DFT results

compound	case	theory	remark	Franck–Condon (vertical) charge transition level, +3 → +4, above the InAs valence band edge [eV]	ionic relaxation energy in charge state +4 after a vertical transition from charge state +3 [eV]	offset ΔQ of the potential energy minima in the configuration coordinate diagram, +4/+3 [amu^½ Å]
In replacing As near the interface of HfO2 on In-terminated InAs(001)	InAs side of interface 1 (upper cation-terminated (001) face, against HfO2), 8.2 Å deep, coordinated by 4 In	HSE06	one site in one model; a metastable level; includes a wider rearrangement of the stack; its depth differs with its charge; this method missed its lab check; includes rebonding	-0.57	0.58	29.6